{"compound": "ordered Hf0.5Zr0.5O2", "space_group": "Pc", "system": "S_O, on the O site with 2 Hf + 2 Zr neighbours at a mean 2.19 Å, net spin 1 μB at charge +5 and 0 μB at charge +4, in a metastable form at charge +5", "method": "DD-r2SCAN", "remark": "it has rearranged away from the named sites; one charge is never the lowest (negative U); an unsure charge correction; a lower structure may be missing; such values missed their lab check", "vertical luminescence energy for conduction-band electron capture, initial defect charge +5 [eV]": 4.70}
{"compound": "baddeleyite-type HfO2", "system": "(Vac_O + Mg_Hf) complex, on the O site with 3 Hf neighbours at a mean 2.08 Å, net spin 0 μB at charge 0 and 1 μB at charge -1, in a metastable form at charge 0", "method": "r2SCAN", "remark": "the host also self-traps holes; such energies were too low in their lab check", "photon energy of vertical emission on hole capture at charge -1, if radiative [eV]": 2.45}
{"compound": "monoclinic ZrO2", "space_group": "P21/c", "system": "As on O's site, on the O site with 3 Zr neighbours at a mean 2.09 Å, net spin 1 μB at charge 0 and 0 μB at charge -1", "method": "HISS", "remark": "it has rearranged away from the named sites; one charge is never the lowest (negative U); such values missed their lab check", "vertical luminescence energy for conduction-band electron capture, initial defect charge 0 [eV]": 1.18, "vertical absorption energy for exciting an electron from the defect at charge -1 to the conduction band [eV]": 3.09}
{"compound": "beta-Si3N4", "space_group": "P6_3/m", "system": "(Vac_N + P_Si) complex, on the N site with 3 Si neighbours at a mean 1.74 Å, net spin 0 μB at charge +2 and 1 μB at charge +1", "method": "r2SCAN", "remark": "one charge is never the lowest (negative U); such energies were too low in their lab check", "vertical luminescence energy for conduction-band electron capture, initial defect charge +2 [eV]": 2.66, "vertical hole photoionization energy of the defect in charge state +2 [eV]": 2.33}
{"compound": "quartz (SiO2)", "space_group": "P3_221", "system": "(Sn_Si + S_O) complex, net spin 1 μB at charge +1 and 0 μB at charge 0", "method": "DD-r2SCAN", "remark": "such values missed their lab check", "vertical luminescence energy for conduction-band electron capture, initial defect charge +1 [eV]": 6.29, "vertical absorption energy for exciting an electron from the defect at charge 0 to the conduction band [eV]": 8.78, "photon energy of vertical emission on hole capture at charge 0, if radiative [eV]": 1.80, "vertical hole photoionization energy of the defect in charge state +1 [eV]": 4.29}
{"compound": "wurtzite AlN", "space_group": "P63mc", "system": "B on Al's site next to a vacancy of N, net spin 0 μB at charge +3 and 1 μB at charge +2", "method": "r2SCAN", "remark": "such energies were too low in their lab check", "vertical luminescence energy for conduction-band electron capture, initial defect charge +3 [eV]": 2.92, "vertical hole photoionization energy of the defect in charge state +3 [eV]": 1.99}
{"compound": "rutile GeO2", "system": "Sc_Ge, net spin 1 μB at charge 0 and 0 μB at charge -1", "method": "HSE06", "remark": "such energies were too low in their lab check", "vertical luminescence energy for conduction-band electron capture, initial defect charge 0 [eV]": 2.23, "vertical hole photoionization energy of the defect in charge state 0 [eV]": 1.54}
{"compound": "α-Al2O3", "system": "Te_O, net spin 0 μB at charge +2 and 1 μB at charge +1", "method": "HISS", "remark": "such values missed their lab check", "vertical luminescence energy for conduction-band electron capture, initial defect charge +2 [eV]": 3.28, "vertical absorption energy for exciting an electron from the defect at charge +1 to the conduction band [eV]": 7.14, "photon energy of vertical emission on hole capture at charge +1, if radiative [eV]": 2.31, "vertical hole photoionization energy of the defect in charge state +2 [eV]": 6.17}
{"compound": "hexagonal La2O3", "space_group": "P-3m1", "system": "Sb on La's site, net spin 1 μB at charge +1 and 0 μB at charge 0", "method": "r2SCAN", "remark": "one charge is never the lowest (negative U); such energies were too low in their lab check", "vertical luminescence energy for conduction-band electron capture, initial defect charge +1 [eV]": 1.96, "vertical absorption energy for exciting an electron from the defect at charge 0 to the conduction band [eV]": 4.00}
{"compound": "B1 MgO", "system": "Vac_Mg, net spin 2 μB at charge 0 and 1 μB at charge -1", "method": "HISS", "remark": "such values missed their lab check", "vertical luminescence energy for conduction-band electron capture, initial defect charge 0 [eV]": 4.85, "vertical hole photoionization energy of the defect in charge state 0 [eV]": 2.96}
{"compound": "diamond (C)", "system": "(Vac_C + Vac_C) complex, net spin 1 μB at charge -1 and 0 μB at charge -2", "method": "HISS", "remark": "the spin is unsure; may be a broken-symmetry spin state; such values missed their lab check", "vertical luminescence energy for conduction-band electron capture, initial defect charge -1 [eV]": 2.40, "vertical absorption energy for exciting an electron from the defect at charge -2 to the conduction band [eV]": 2.60, "photon energy of vertical emission on hole capture at charge -2, if radiative [eV]": 3.41, "vertical hole photoionization energy of the defect in charge state -1 [eV]": 3.62}
{"compound": "zinc-blende CdTe", "space_group": "F-43m", "system": "Ti_Cd, net spin 1 μB at charge +1 and 2 μB at charge 0", "method": "HISS", "remark": "such values missed their lab check", "vertical luminescence energy for conduction-band electron capture, initial defect charge +1 [eV]": 0.96, "vertical absorption energy for exciting an electron from the defect at charge 0 to the conduction band [eV]": 1.57, "photon energy of vertical emission on hole capture at charge 0, if radiative [eV]": 0.28, "vertical hole photoionization energy of the defect in charge state +1 [eV]": 0.89}
{"compound": "wurtzite GaN", "system": "(P_N + Al_Ga) complex, net spin 1 μB at charge +1 and 0 μB at charge 0", "method": "HSE06", "remark": "the pair isn't bound at some charges; such energies were too low in their lab check", "vertical luminescence energy for conduction-band electron capture, initial defect charge +1 [eV]": 2.56, "vertical hole photoionization energy of the defect in charge state +1 [eV]": 0.65}
{"compound": "bixbyite Y2O3", "system": "F_O, net spin 1 μB at charge 0 and 0 μB at charge -1, in a metastable form at charge 0", "method": "HSE06", "remark": "it has rearranged away from the named sites; the host also self-traps holes; such energies were too low in their lab check", "photon energy of vertical emission on hole capture at charge -1, if radiative [eV]": 3.85, "vertical hole photoionization energy of the defect in charge state 0 [eV]": 5.48}
{"compound": "rhombohedral perovskite LaAlO3", "system": "Vac_Al, net spin 1 μB at charge -2 and 0 μB at charge -3", "method": "r2SCAN", "remark": "one charge is never the lowest (negative U); such energies were too low in their lab check", "vertical luminescence energy for conduction-band electron capture, initial defect charge -2 [eV]": 3.61, "vertical hole photoionization energy of the defect in charge state -2 [eV]": 0.78}
{"compound": "β-Ga2O3", "space_group": "C2/m", "system": "Ca on Ga's site next to a vacancy of Ga, on the Ga site with 4 O neighbours at a mean 1.84 Å and the Ga site with 6 O neighbours at a mean 2.00 Å, net spin 1 μB at charge -1 and 0 μB at charge -2", "method": "r2SCAN", "remark": "one charge is never the lowest (negative U); the host also self-traps holes; such energies were too low in their lab check", "photon energy of vertical emission on hole capture at charge -2, if radiative [eV]": 0.53}
{"compound": "anatase TiO2", "space_group": "I4_1/amd", "system": "Mg_Ti, net spin 2 μB at charge +2 and 1 μB at charge +1", "method": "HSE06", "remark": "the same atoms are lower as another defect; such energies were too low in their lab check", "vertical luminescence energy for conduction-band electron capture, initial defect charge +2 [eV]": 1.65}
{"compound": "bixbyite In2O3", "space_group": "Ia-3", "system": "N on O's site next to a vacancy of In, on the In site with 6 O neighbours at a mean 2.19 Å, net spin 1 μB at charge +1 and 2 μB at charge 0, in a metastable form at charge +1", "method": "HSE06", "remark": "one charge is never the lowest (negative U); the host also self-traps holes; such energies were too low in their lab check", "photon energy of vertical emission on hole capture at charge 0, if radiative [eV]": 0.47}
{"compound": "c-Si", "system": "(S_Si + Pt_Si) complex, net spin 1 μB at charge -1 and 0 μB at charge -2, in a metastable form at charge -1", "method": "r2SCAN", "remark": "it has rearranged away from the named sites; one charge is never the lowest (negative U); such energies were too low in their lab check", "vertical luminescence energy for conduction-band electron capture, initial defect charge -1 [eV]": 0.46, "vertical hole photoionization energy of the defect in charge state -1 [eV]": 0.32}
{"compound": "indium gallium zinc oxide (InGaZnO4)", "space_group": "P2/m", "system": "(Vac_In + Sn_Ga) complex, with its cations ordered, on the In site with 6 O neighbours at a mean 2.19 Å, net spin 2 μB at charge +2 and 1 μB at charge +1", "method": "DD-r2SCAN", "remark": "the same atoms are lower as another defect; such values missed their lab check", "vertical luminescence energy for conduction-band electron capture, initial defect charge +2 [eV]": 1.51, "vertical absorption energy for exciting an electron from the defect at charge +1 to the conduction band [eV]": 3.96, "photon energy of vertical emission on hole capture at charge +1, if radiative [eV]": 0.12, "vertical hole photoionization energy of the defect in charge state +2 [eV]": 2.57}
{"compound": "zinc-blende GaAs", "space_group": "F-43m", "system": "Ga on As's site, net spin 0 μB at charge 0 and 1 μB at charge -1", "method": "HSE06", "remark": "the spin is unsure; such energies were too low in their lab check", "vertical luminescence energy for conduction-band electron capture, initial defect charge 0 [eV]": 0.45, "vertical absorption energy for exciting an electron from the defect at charge -1 to the conduction band [eV]": 1.09, "photon energy of vertical emission on hole capture at charge -1, if radiative [eV]": 0.26, "vertical hole photoionization energy of the defect in charge state 0 [eV]": 0.90}
{"compound": "4H-SiC", "space_group": "P63mc", "system": "Sc on Si's site next to interstitial C, on the quasi-cubic site of Si, net spin 1 μB at charge 0 and 0 μB at charge -1, in a metastable form at charge -1", "method": "r2SCAN", "remark": "such energies were too low in their lab check", "vertical luminescence energy for conduction-band electron capture, initial defect charge 0 [eV]": 0.38, "vertical absorption energy for exciting an electron from the defect at charge -1 to the conduction band [eV]": 1.44, "photon energy of vertical emission on hole capture at charge -1, if radiative [eV]": 1.16, "vertical hole photoionization energy of the defect in charge state 0 [eV]": 2.23}